r2SCAN meta-GGA run on rhombohedral Ca3MnO6Pt in #167 finished: net magnetization = 0.00 Bohr magnetons per atom
r2SCAN meta-GGA run on Bi3MnO6 in P31c finished: net magnetization = 0.40 Bohr magnetons per atom
TPSS run on TiVCN in P3m1, on the lattice of TiNbCN finished: net magnetization = 0.28 Bohr magnetons per atom
DFT (PBEsol) run on tetragonal Cu4GaNbO8 in #119 finished: net magnetization = 0.27 Bohr magnetons per atom
r2SCAN meta-GGA run on hexagonal cesium manganese iodide in #194, under biaxial strain of -2.4% in the (0001) plane finished: net magnetization = 0.00 Bohr magnetons per atom
PBE+U run on Cs4MgNi3F12 in R-3m finished: net magnetization = 0.30 Bohr magnetons per atom
r2SCAN meta-GGA run on Sr2RuCrO6 in I4/m finished: net magnetization = 0.00 Bohr magnetons per atom
PBEsol+U run on trigonal HfO6TiV in #156, at a pressure of 15 GPa finished: net magnetization = 0.11 Bohr magnetons per atom
HSEsol run on rhombohedral AlCr2O6V in #146, under biaxial strain of -1% in the (0001) plane (remark: not the ground state) finished: net magnetization = 0.80 Bohr magnetons per atom
r2SCAN meta-GGA run on cubic AlMnPt2 in #225 finished: net magnetization = 1.12 Bohr magnetons per atom
HSEsol run on monoclinic HMn2NaO5 in #8 (remark: not the ground state) finished: net magnetization = 0.70 Bohr magnetons per atom
PW91 run on B2 cobalt monosilicide finished: net magnetization = 0.31 Bohr magnetons per atom
r2SCAN meta-GGA run on Heusler Co2GeZn, constrained to the FeCo2Ge lattice finished: net magnetization = 0.24 Bohr magnetons per atom
DFT (PBEsol) run on hexagonal close-packed nickel, under biaxial strain of -0.8% in the (11-20) plane finished: net magnetization = 0.62 Bohr magnetons per atom [measured: unstrained Ni (fcc, Fm-3m): saturation moment per atom = 0.604 μB (0 K)]
DFT (PBEsol) run on orthorhombic CoMnPdPt5 in #25 finished: net magnetization = 0.80 Bohr magnetons per atom
DFT (PBEsol) run on hexagonal InLi2V in #194, at a pressure of 2 GPa finished: net magnetization = 0.69 Bohr magnetons per atom